First-principles data

In experiments on WO3 (P21/c), the electron mass is 0.9 m_e (298 K, approximate value). Calculations on tetragonal WO₃ (P4/nmm) with PBEsol (remark: doubtful) yield an electron band mass of 0.24 m0. With PBE, we obtain for MgZnSi2S6 (P1) (1 + 1 superlattice) an electron band mass of 0.67 m0. With PBEsol, we obtain for HfGeO₄ (Cmmm) an electron band mass of 0.34 m0. With PBE, we obtain for Ga2PAs (Pmn21) an electron band mass of 0.05 m0. With PBE, we obtain for Cs₂Pb₂Br₃Cl₃ (R3̄m) (1/1 superlattice) an electron band mass of 0.21 m0. With r2SCAN, we obtain for Al₃SbAs₂ (P3m1) an electron band mass of 0.12 m0. With r2SCAN, we obtain for CsRbBr₂ (P4/mmm) (2/2 superlattice) an electron band mass of 0.34 m0. Calculations on Hf₂ZrTiO₈ (P4̄m2) (1/1 superlattice) with PBE yield an electron band mass of 1.28 m0. With rVV10, we obtain for Sn₂Ge₂Se₂TeS (Pm) (2/2 superlattice) an electron band mass of 0.24 m0. With PBE, we obtain for AlGaN₂ (Pmn2₁) (4/4 superlattice) an electron band mass of 0.23 m0. With PBEsol, we obtain for Sr₂SeSO₆ (Pm) (1/1 superlattice) (remark: doubtful) an electron band mass of 0.89 m0. Calculations on Bi₂ScAlO₆ (R3m) (1/1 superlattice) with RPBE yield an electron band mass of 0.41 m0. Calculations on MgCdZn₂S₄ (P3m1) (1/1 superlattice) with PBEsol yield an electron band mass of 0.17 m0. With MS2, we obtain for HgPbMg2Se4 (P3m1) (3 + 3 superlattice) (remark: doubtful: the gap is so narrow that the bands may be inverted) an electron band mass of 0.16 m0. Calculations on CuAgAl2Se4 (I-4) (1 + 1 superlattice) with PBE yield an electron band mass of 0.12 m0. With PBEsol, we obtain for Ge₄S₂TeSe (Pm) (2/2 superlattice) (remark: doubtful: the gap is so narrow that the bands may be inverted) an electron band mass of 0.16 m0. Calculations on PbSnF₂I₂ (P4mm) with SCAN yield an electron band mass of 0.38 m0. Calculations on Mg₂PI (R3m) with PBEsol yield an electron band mass of 0.18 m0. Calculations on BaSrTi₂O₆ (P4/mmm) (1/1 superlattice) with r2SCAN yield an electron band mass of 0.62 m0. Calculations on B₂TaNbO₈ (I4̄m2) (1/1 superlattice) with PBEsol (remark: doubtful) yield an electron band mass of 3.68 m0. With PBE, we obtain for LiScSeS (P3m1) (2/2 superlattice) (remark: doubtful: differences from other cells or methods may come from unequal k-meshes, smearings or other settings) an electron band mass of 1.07 m0. With PBEsol, we obtain for KSnP (P6₃mc) (remark: doubtful) an electron band mass of 0.31 m0. With r2SCAN, we obtain for CsSnCl₂Br perovskite (P4/mmm) an electron band mass of 0.13 m0. Calculations on NaAgIn₂Se₄ (I4̄) (1/1 superlattice) with WC yield an electron band mass of 0.10 m0.